DFT results

Compound & Symmetry & System & Method & Remark & Result \\
\hline
theta-Al₂O₃ & - & Hf_Al–Hᵢ complex & hybrid DFT (HSE06) & - & binding energy (positive if they attract) (Fermi level at the valence band's top) -0.55 eV; binding energy (positive if they attract) (Fermi level at mid-gap) -0.55 eV; binding energy (positive if they attract) (Fermi level at the conduction band's bottom) 0.10 eV; binding energy (positive if they attract) (between neutral defects) 3.66 eV \\
alpha-quartz O₂Si & #154 & C_Si–Mg_Si complex & DFT (r2SCAN) & C_Si–Mg_Si(+2) can rearrange into a lower defect; the host may rearrange around C_Si–Mg_Si(+2); C_Si–Mg_Si can rearrange into a lower defect; the host may rearrange around Mg_Si(+1); a lower state of Mg_Si(+1) may be missing & binding energy (positive if they attract) (C_Si(+1) + Mg_Si(+1) → C_Si–Mg_Si(+2)) 1.35 eV \\
baddeleyite (O₂Zr) & - & N_O–Y_Zr complex & PBE0 & N_O–Y_Zr(+6) has rearranged away from the named sites; the host may rearrange around N_O–Y_Zr(+6); N_O–Y_Zr(+6) may not be converged; the host may rearrange around Y_Zr(+1) & binding energy (positive if they attract) (N_O(+5) + Y_Zr(+1) → N_O–Y_Zr(+6)) 1.04 eV \\
monoclinic HfO₂ & - & W_Hf–Oᵢ complex & hybrid DFT (HSE06) & the host may rearrange around W_Hf–O_i(-3) & binding energy (positive if they attract) (W_Hf(-1) + O_i(-2) → W_Hf–O_i(-3)) 0.01 eV \\
wurtzite GaN & - & As_N–Fᵢ complex & hybrid DFT (HSE06) & As_N–F_i can rearrange into a lower defect; F_i can rearrange into a lower defect & binding energy (positive if they attract) (Fermi level at mid-gap) -0.02 eV; binding energy (positive if they attract) (Fermi level at the conduction band's bottom) -0.02 eV; binding energy (positive if they attract) (between neutral defects) 0.73 eV \\
4H-CSi & - & Cl_C–V_C complex & hybrid DFT (HSE06) & - & binding energy (positive if they attract) (Cl_C(+3) + v_C(0) → Cl_C–v_C(+3)) 1.43 eV; binding energy (positive if they attract) (Cl_C(+2) + v_C(0) → Cl_C–v_C(+2)) 2.26 eV \\
bixbyite In2O3 & Ia-3 & Zn on In's site next to a vacancy of O & hybrid DFT (HSE06) & - & binding energy (positive if they attract) (Fermi level at mid-gap) 1.36 eV; binding energy (positive if they attract) (Fermi level at the conduction band's bottom) 1.28 eV; binding energy (positive if they attract) (between neutral defects) 3.07 eV \\
beta-Ga₂O₃ & #12 & S_O–V_O complex & DFT (r2SCAN) & S_O–v_O(+6) may not be converged; the host may rearrange around S_O–v_O(+6); S_O(+4) may not be converged; the host may rearrange around S_O(+4) & binding energy (positive if they attract) (S_O(+4) + v_O(+2) → S_O–v_O(+6)) -1.84 eV \\
diamond cubic Si & - & In_Si–Se_Si complex & DFT (r2SCAN) & - & binding energy (positive if they attract) (In_Si(-1) + Se_Si(+2) → In_Si–Se_Si(+1)) 1.56 eV; binding energy (positive if they attract) (In_Si(-1) + Se_Si(+1) → In_Si–Se_Si(0)) 1.17 eV \\